Calculated properties

potassium difluorophosphate [No. 62]
functional: r2SCAN
elastic constant (C44): 4.8 GPa
elastic constant (C55): 9.2 GPa
elastic constant (C66): 14.4 GPa